{"compound": "Ti₂Fe₂Co₂InAl", "space_group": "P-4m2, no. 115", "method": "r2SCAN with spin–orbit coupling", "iron orbital moment m_orb for S ∥ a [μB]": 0.050}